First-principles data

AuCrTe₂(112̄0) surface in R3̄m, No. 166, 3.9 Å film
functional: DFT-r2SCAN
average distance from each atom to its closest neighbor: 2.601 Å
extent of the slab's atomic coordinates along the surface normal: 2.452 Å
min. internuclear distance: 2.588 Å

Zr₂Cu₂P₃ in P1̄, No. 2, neutral native P interstitial (Pᵢ), 28-atom cell
functional: DFT-PBEsol
electronic DOS in a window of about ±0.4 eV centered on the Fermi energy: 0.354 states/eV per atom

Ti₃Mo₂Al(110) surface in P4/mmm, No. 123, 9.1 Å film
functional: DFT-HSE06
electronic DOS in a window of about ±0.2 eV centered on the Fermi energy: 0.766 states/eV per atom

Cd2Zn4S2Te3Se in C2
functional: r2SCAN+SOC
remark: doubtful: it includes the strain energy of another functional's geometry
E_f: -0.51 eV atom⁻¹

ordered TaW₀.₅Mo₀.₅P₂ in P6̄m2, No. 187
functional: DFT-r2SCAN
E_f: -0.77 eV atom⁻¹

Mg4IrPtAl2 in P-6m2, (11-20) surface, 6.5 Å film
functional: DFT-PBEsol
remark: doubtful
electronic DOS in a window of about ±0.2 eV centered on the Fermi energy: 0.528 states/eV per atom

CaPS3 in R-3, sheet, 1 layer
functional: PET-MAD-S 1.6+D3(BJ) (machine-learned potential)
E_f: -1.23 eV atom⁻¹

ordered Cd₀.₆Hg₀.₄Se₀.₂Te₀.₈ in Imm2, No. 44
functional: DFT-r2SCAN
E_f: -0.43 eV atom⁻¹

Zr₂FePtAs₂ in I4̄2d, No. 122
functional: DFT-PBEsol
atomic volume: 17.7 Å3/atom

BaCa₂As₂O₈ in R3̄, No. 148, neutral As monovacancy (V_{As}), 26-atom cell
functional: DFT-PBEsol
remark: doubtful: the cell, or its vacuum, may be too small for this result
maximum site-projected spin moment: 0.463 μB

MgIn₆Sn₂(112̄0) surface in P3̄m1, No. 164, 5.2 Å film
functional: DFT-HSE06
remark: doubtful
electronic DOS in a window of about ±0.2 eV centered on the Fermi energy: 0.412 states/eV per atom

Pb2CdSe2Te in P-3m1
functional: WC
CBM effective mass: 0.20 m_e

magnesium sulfate(100) surface in I4̄, No. 82, 13.1 Å film
functional: DFT (LDA)
ionization potential: 8.40 eV

Lu₂ZrO₅ in Cmcm, No. 63
functional: r2SCAN+D3(BJ)
atomic volume: 14.8 Å3/atom

Ti₁₃Mo₁₃Si₂C₂₄ in R3, No. 146, close pair
functional: DFT-HSE06
remark: doubtful: the cells may differ in a second way, such as a distortion that only some of them made, so their differences needn't come from the stated change
electronic DOS in a window of about ±0.4 eV centered on the Fermi energy: 0.072 states/eV per atom

ordered La₂Cu₃Zn₀.₅Cd₀.₅Sn₄ in I4̄2m, No. 121
functional: WC
electronic DOS in a window of about ±0.4 eV centered on the Fermi energy: 0.302 states/eV per atom

MgLa₂NbO₆(112̄0) surface in R3̄, No. 148, 8.6 Å film
functional: DFT-HSE06
calculated bandgap energy: 0.00 eV

ZrMoN₂ in R3̄, No. 148, neutral Mo monovacancy (V_{Mo}) (site 2 of 2), 48-atom cell, from the pure elements
functional: r2SCAN+D3(BJ)
remark: doubtful: a reported test of magnetic order or of stability may not show what is said of it
E_form: 1.32 eV

Pd₄Ni in I4/mmm, No. 139
functional: DFT-PBEsol
frequency of the lowest Γ-point optical mode (negative values denote imaginary frequencies): 93.39 cm-1

ordered TiPtGe₀.₆Si₀.₄ in Imm2, No. 44
functional: DFT-PBEsol
calculated maximum bandgap in the neighbourhood of the Fermi energy: 0.898 eV
calculated energy gap between occupied and unoccupied states: 0.898 eV

Li₂CaI₄ in C2/m, No. 12
functional: PET-OMat-S (machine-learned potential)
E_f: -1.50 eV atom⁻¹

nickel monoaluminide in P3̄m1, No. 164, neutral Ni monovacancy (V_{Ni}) (next to 12 Ni), 54-atom cell
functional: TASK
electronic DOS in a window of about ±0.4 eV centered on the Fermi energy: 0.776 states/eV per atom
spin polarization near the Fermi level: -49.26 %
total spin moment per cell: 11.5 μB
maximum site-projected spin moment: 0.819 μB

LaVO3 in Pnma, (100) surface, 8.2 Å film
functional: EV93
remark: not the ground state
work function: 2.73 eV

Hf₅Ru₆Sn in Immm, No. 71, neutral Ru monovacancy (V_{Ru}) (14-fold site), 24-atom cell
functional: DFT-r2SCAN
electronic DOS in a window of about ±0.4 eV centered on the Fermi energy: 0.323 states/eV per atom

KSr₂RuO₅(010) surface in Immm, No. 71, 9.1 Å film
functional: DFT-HSE06
remark: not the ground state
maximum site-projected spin moment: 1.754 μB

YPd₄Au₃ in Pmma, No. 51, Fe-on-Pd substitution (Fe_{Pd}) (site 1 of 2), 1 in 16
functional: DFT-r2SCAN
electronic DOS in a window of about ±0.4 eV centered on the Fermi energy: 0.356 states/eV per atom
spin polarization near the Fermi level: -14.50 %
total spin moment per cell: 3.38 μB
maximum site-projected spin moment: 3.304 μB

GeTe in P4/m, (100) surface, 11.1 Å film
functional: DFT-PBEsol
surface energy: 0.13 J m⁻²

Sr₄Mg₃Ag, (110)-oriented slab, about 11 Å thick (on the ordered crystal's own axes), with Eu for the outermost Sr
functional: DFT-PBEsol
remark: doubtful
electronic DOS in a window of about ±0.2 eV centered on the Fermi energy: 0.989 states/eV per atom

Ti₄Mo₃Al₉ in P4/mmm, No. 123, neutral Mo monovacancy (V_{Mo}) (site 2 of 2), 32-atom cell
functional: DFT-r2SCAN
electronic DOS in a window of about ±0.4 eV centered on the Fermi energy: 0.611 states/eV per atom

Mg₂CdS₂Se(010) surface in Cmc2₁, No. 36, 10.7 Å film
functional: SCAN
calculated bandgap energy: 2.87 eV

CaY2Te3 in P-3m1, neutral Te-on-Ca antisite, 24-atom cell, from the pure elements
functional: MACE-MPA-0 (machine-learned potential)
E_form: 2.54 eV

Sr₂BiI in R3̄m, No. 166
functional: DFT-r2SCAN
E_f: -1.54 eV atom⁻¹